Computed values

Ta4SnC2As (P-6m2), W substituting for Ta (site 1 of 2), 1 in 16 | GGA-PBEsol | average DOS within approximately ±0.4 eV of the Fermi level 0.402 states/eV per atom
MgZr3C2 (P63/mmc) | HISS | average DOS within approximately ±0.4 eV of the Fermi level 0.369 states/eV per atom
VMo3Ge5Si3 (Pm), Sn substituting for Ge (site 1 of 5), 1 in 10 | rev-vdW-DF2 | average DOS within approximately ±0.4 eV of the Fermi level 0.283 states/eV per atom
copper zinc chromium sulfide CuZnCr4S8 (I-4m2), neutral vacancy on the S sublattice (next to 3 Cr and 1 Cu), 28-atom cell | r²SCAN | average DOS within approximately ±0.4 eV of the Fermi level 0.206 states/eV per atom | spin polarization P close to the Fermi level 85.81 % | total spin moment m_s of the cell 24 μB | largest single-site spin moment (m_max) 2.962 μB
titanium cobalt antimonide Ti6CoSb2 (P-62m), neutral vacancy on the Sb sublattice, 27-atom cell | r²SCAN | average DOS within approximately ±0.4 eV of the Fermi level 1.088 states/eV per atom
Ti2Mo2S5Te3 (P3m1), neutral vacancy on the S sublattice (site 4 of 5), 36-atom cell | r2SCAN+rVV10 | average DOS within approximately ±0.4 eV of the Fermi level 0.482 states/eV per atom
Ca4MgGa3 (P4/mmm), Hg substituting for Ga (site 1 of 3), 1 in 12 | r2SCAN+SOC | average DOS within approximately ±0.4 eV of the Fermi level 0.438 states/eV per atom
Nb-Mo-Pt-Al compound NbMo2Pt4Al4 (Cm), neutral vacancy on the Pt sublattice (next to 2 Al, 2 Mo, 2 Nb and 6 Pt), 33-atom cell | vdW-DF3-opt1 (remark: doubtful: the average over energy may be far from the value at the Fermi level itself, and can even change the other way) | average DOS within approximately ±0.4 eV of the Fermi level 0.683 states/eV per atom
SnV2S6 (C2/m) | r2SCAN+D3(BJ) | average DOS within approximately ±0.4 eV of the Fermi level 0.372 states/eV per atom | spin polarization P close to the Fermi level 72.80 % | largest single-site spin moment (m_max) 1.166 μB
potassium niobium ruthenium oxide K2NbRuO6 (Fm-3m), S substituting for O, 1 in 24 | r²SCAN | average DOS within approximately ±0.4 eV of the Fermi level 0.483 states/eV per atom
calcium platinum nickel silicide Ca2Pt3NiSi4 (P-4m2), neutral Si self-interstitial, 30-atom cell | r2SCAN+SOC | average DOS within approximately ±0.4 eV of the Fermi level 0.381 states/eV per atom
B11 TiAu, Pd substituting for Ti, 1 in 16 | r²SCAN | average DOS within approximately ±0.4 eV of the Fermi level 0.652 states/eV per atom
Zr2VS4Te2, P substituting for Te (next to 2 V and 1 Zr) in a sheet, 1 in 6 | HSE | average DOS within approximately ±0.4 eV of the Fermi level 0.079 states/eV per atom | spin polarization P close to the Fermi level 20.33 % | total spin moment m_s of the cell 2.792 μB | largest single-site spin moment (m_max) 1.351 μB
NbNiB (P-62m), Ti substituting for Nb, 1 in 9 | HSE (remark: doubtful: the average over energy may be far from the value at the Fermi level itself, and can even change the other way) | average DOS within approximately ±0.4 eV of the Fermi level 0.387 states/eV per atom
manganese carbide Mn23C6 (Fm-3m), Cd substituting for Mn (3-fold site), 1 in 23 | GGA-PBEsol (remark: doubtful) | average DOS within approximately ±0.4 eV of the Fermi level 1.021 states/eV per atom | spin polarization P close to the Fermi level 3.78 % | total spin moment m_s of the cell 8.907 μB | largest single-site spin moment (m_max) 2.095 μB
Sn3Ge7Si6 (Cm), neutral Sn vacancy (site 3 of 3), 32-atom cell | GGA-PBEsol | average DOS within approximately ±0.4 eV of the Fermi level 0.180 states/eV per atom
Mg2HfPd9 (P4/mmm) | r²SCAN | average DOS within approximately ±0.4 eV of the Fermi level 0.745 states/eV per atom
Ba-Pt-Al compound BaPt2Al2 (I4/mmm), Pd substituting for Pt, 10% Pd | GGA-PBEsol | average DOS within approximately ±0.4 eV of the Fermi level 0.512 states/eV per atom
zirconium sulfide Zr3S (P1), neutral S self-interstitial, 32-atom cell | HSE | average DOS within approximately ±0.4 eV of the Fermi level 0.566 states/eV per atom
lanthanum gallium antimonide La4GaSb (C2/c), neutral vacancy on the Ga sublattice, 24-atom cell | mBEEF | average DOS within approximately ±0.4 eV of the Fermi level 1.138 states/eV per atom
Hf8C4N3 (C2/m), Nb substituting for Hf (next to 4 C and 1 N), 1 in 16 | r²SCAN | average DOS within approximately ±0.4 eV of the Fermi level 0.227 states/eV per atom
TaBSe (R-3m) | HSE06+D3(BJ) | average DOS within approximately ±0.4 eV of the Fermi level 0.155 states/eV per atom
Y8C3N (R-3m), Hf substituting for Y (next to 2 C and 1 N), 12.5% Hf | HSE | average DOS within approximately ±0.4 eV of the Fermi level 0.520 states/eV per atom
Cu3AsSe4 (Pmn2_1) | LDA | average DOS within approximately ±0.4 eV of the Fermi level 0.368 states/eV per atom
Sc-Mn-Ni compound ScMnNi4 (F-43m) | HSE | average DOS within approximately ±0.4 eV of the Fermi level 0.450 states/eV per atom | spin polarization P close to the Fermi level -43.22 % | largest single-site spin moment (m_max) 4.337 μB
Fe-Co compound Fe2Co (I4/mmm), Ni substituting for Co, 1 in 9 | r²SCAN | average DOS within approximately ±0.4 eV of the Fermi level 0.460 states/eV per atom | spin polarization P close to the Fermi level -43.49 % | total spin moment m_s of the cell 66.81 μB | largest single-site spin moment (m_max) 2.974 μB
lanthanum palladium aluminum silicide LaPd2Al4Si (P4/nmm), Li substituting for Pd (5-fold site), 1 in 8 | r2SCAN+D3(BJ)-ATM | average DOS within approximately ±0.4 eV of the Fermi level 0.329 states/eV per atom
titanium boride Ti3B4 (C2/m), Ag substituting for Ti (7-fold site), 1 in 15 | GGA-PBEsol | average DOS within approximately ±0.4 eV of the Fermi level 0.373 states/eV per atom
Y-Au-Ga-Al compound Y2Au3Ga4Al (C222), Zr substituting for Y, 1 in 6 | HSE | average DOS within approximately ±0.4 eV of the Fermi level 0.298 states/eV per atom
strontium zinc gallium germanide Sr2Zn4Ga3Ge (C222), neutral Zn-on-Ga antisite (5-fold site), 30-atom cell | HSE | average DOS within approximately ±0.4 eV of the Fermi level 0.324 states/eV per atom
yttrium gallium silicide Y2GaSi2 (P4/mbm), Zn substituting for Ga, 1 in 6 | r²SCAN | average DOS within approximately ±0.4 eV of the Fermi level 0.327 states/eV per atom
copper zinc aluminum selenide Cu2ZnAlSe4 (I-42m), neutral Zn-on-Se antisite, 32-atom cell | HISS | average DOS within approximately ±0.4 eV of the Fermi level 0.303 states/eV per atom